Computed values

- Ge₂SeTe, isolated sheet, uniaxial strain εxx = -1.5%, x ∥ shortest lattice vector: PBEsol electron band mass 0.12 mₑ
- WMoS₃Se, isolated sheet, in-plane uniaxial ε = +1%, ⊥ shortest lattice translation: PBEsol electron band mass 0.42 mₑ
- hexagonal WSe₂ (space group P6̄m2): TM electron band mass 0.50 mₑ
- hexagonal InGaS₃ (space group P6₁), -4.5% axial strain in the [0001] direction: r2SCAN electron band mass 0.26 mₑ
- C4H5N2O3P (space group P21/c), at 4 GPa: rVV10 electron band mass 2.12 mₑ
- orthorhombic CO (space group Pnma), pressure: 0.5 GPa: BEEF-vdW electron band mass 1.54 mₑ
- triclinic C₈H₆IN (space group P1̄): r2SCAN+D3(BJ) electron band mass 2.71 mₑ
- orthorhombic Ca₂ZnAsSb (space group Cmc2₁): r2SCAN electron band mass 0.33 mₑ
- C4H3RuO4P (space group Cc): rev-vdW-DF2 (remark: doubtful) electron band mass 4.93 mₑ
- C4H9N7 (space group P21/m): HSEsol electron band mass 1.82 mₑ
- PtN2 (space group Pa-3): PBEsol electron band mass 0.70 mₑ
- C10H22Cl4Se2Sn (space group C2/c): rVV10 (remark: doubtful) electron band mass 7.36 mₑ
- orthorhombic PbZrO₃ (space group Pbam): HSE06 electron band mass 0.37 mₑ
- SrAu2Se2 (space group C2/c): r2SCAN electron band mass 0.29 mₑ
- orthorhombic Zn₂PN₃ (space group Cmce): r2SCAN (remark: doubtful) electron band mass 0.51 mₑ
- rhombohedral CdH₁₂TeO₉ (space group R3), pressure: 3 GPa: HSE06 (remark: doubtful) electron band mass 1.65 mₑ
- C10H6B2F4N4 (space group C2/m), at 4 GPa: rVV10 electron band mass 3.60 mₑ
- tetragonal KAgH₃ (space group I4/mmm): HSEsol (remark: doubtful) electron band mass 0.18 mₑ
- tetragonal TlAu₂PO₄ (space group I4̄2m): LDA electron band mass 0.49 mₑ
- TlAuSe (space group Cmcm), on the lattice of KAuSe: LDA (remark: doubtful: it relaxed to a cell whose proportions differ from the given one's by over 8%) electron band mass 0.19 mₑ
- hexagonal BiF₃ (space group P6₃/mmc): PBEsol (remark: doubtful) electron band mass 1.92 mₑ
- C2H6N4Se2 (space group P21/c), at 1.5 GPa: rVV10 electron band mass 2.63 mₑ
- monoclinic TiPtS₃Se (space group Pm): r2SCAN+rVV10 (remark: doubtful) electron band mass 0.60 mₑ
- tetragonal BaZrN₂ (space group P4/nmm), +1.5% axial strain in the [001] direction: r2SCAN electron band mass 0.33 mₑ